Within r²SCAN+rVV10, LaTiAs2 (C2/m, No. 12) is found to have a volume of 23.0 Å^3/atom.